Simulation summary

According to r²SCAN, an O atom (bonded to 3 In and 1 Zn; 2.73 Å from the defect) at an O vacancy (charge 0; the missing O was bonded to 3 In; nearest metals In at 1.7 Å, In at 1.8 Å, In at 2.1 Å, Zn at 3.1 Å and In at 3.2 Å) in InGaZnO4 in the amorphous phase (remark: such values missed their lab check; a learned potential made the glass) has a quadrupole coupling C_Q of ¹⁷O of -2.05 MHz and a field-gradient asymmetry η of 0.43.